Calculated properties

CdF2 (space group P4_2/mnm), ε_biax = +2.4% in the (001) plane | DFT (PBEsol) | length of lattice vector a 5.243 angstrom | c lattice constant 3.436 angstrom | theoretical density 5.288 g/cm³ | average nearest-neighbour interatomic distance 2.245 angstrom | minimum first-shell coordination distance d_min of Cd 2.245 angstrom | longest center-to-vertex distance in the Cd coordination polyhedron 2.263 angstrom [experiment: unstrained CdF2 (Fm-3m): density 6.39 g/cm³]
Pb2HfSnO6 (space group P4/mmm), at 15 gigapascals | DFT (r2SCAN) | length of lattice vector a 4.012 angstrom | c lattice constant 7.972 angstrom | theoretical density 10.45 g/cm³ | average nearest-neighbour interatomic distance 2.160 angstrom | minimum first-shell coordination distance d_min of Hf 2.006 angstrom | longest center-to-vertex distance in the Hf coordination polyhedron 2.007 angstrom
Cu3Al (space group P-3m1), at 2 gigapascals | DFT (LDA) | length of lattice vector a 2.602 angstrom | c lattice constant 8.005 angstrom | theoretical density 7.697 g/cm³ | average nearest-neighbour interatomic distance 2.491 angstrom | avg. NN distance at the Al site (12 neighbors) 2.565 angstrom
MoN (space group P6_3/mmc), ε_biax = +1% in the (0001) plane | DFT (PBEsol) | length of lattice vector a 2.858 angstrom | c lattice constant 11.24 angstrom | theoretical density 9.190 g/cm³ | average nearest-neighbour interatomic distance 2.153 angstrom | minimum first-shell coordination distance d_min of Mo 2.138 angstrom | longest center-to-vertex distance in the Mo coordination polyhedron 2.196 angstrom [experiment: unstrained MoN (hexagonal): density 9.18 g/cm³ (theoretical (full) density)]